{"formula": "Cu2B2SeS3", "sg": "C2", "xc": "HSE06", "volume per atom [Å3/atom]": 15}
{"formula": "Li8NiTa7O24", "sg": "P1", "xc": "r2SCAN", "remark": "the magnetic order is undecided", "magnetic moment [μB/atom]": 0.0}
{"formula": "ZrTi2O", "sg": "Cmmm", "xc": "r2SCAN", "formation energy from the elements [eV atom⁻¹]": -1.6}
{"formula": "CaPd4Si2", "sg": "P42/mnm", "case": "(211)-oriented surface", "xc": "RPBE", "energy of hydrogen adsorption with the revised Perdew–Burke–Ernzerhof (RPBE) functional [eV]": -0.21, "energy of oxygen adsorption with the revised Perdew–Burke–Ernzerhof (RPBE) functional [eV]": -1.06, "ΔE_H* − ΔE_O* (RPBE) [eV]": 0.85}
{"formula": "Tb3GaO6", "sg": "Cmc21", "xc": "r2SCAN (on a learned potential's structures, which DFT didn't relax again where its forces were small, with any size correction from that potential's own relaxations)", "lowest energy barrier for long-range migration of interstitial Cu [eV]": 0.666}
{"formula": "Ca4Hg3Sb", "sg": "I4/mmm", "xc": "r2SCAN", "volume per atom [Å3/atom]": 27}
{"formula": "Sc3ZrN4", "sg": "Cmmm", "xc": "r2SCAN", "formation energy from the elements [eV atom⁻¹]": -2.2}
{"formula": "Bi2GeTe4", "sg": "R-3m", "xc": "the RPA on parting layers (on PBEsol's orbitals, with r2SCAN+rVV10's spacing and relaxation)", "exfoliation energy in the random phase approximation [meV/Å²]": 16.5}
{"formula": "beta-hafnium nitride bromide", "xc": "evGW0 from r2SCAN", "smallest direct gap from eigenvalue self-consistent GW0 [eV]": 3.81}
{"formula": "ScZr3N4", "sg": "Pm-3m", "xc": "PBEsol", "volume per atom [Å3/atom]": 12}
{"formula": "NdHoZr2O7", "sg": "Imma", "xc": "HSE06", "remark": "4f levels left out", "theoretical Eg [eV]": 4.7}
{"formula": "Na2CuP", "sg": "Cmcm", "xc": "an optimally tuned hybrid with spin-orbit coupling", "theoretical Eg [eV]": 1.5}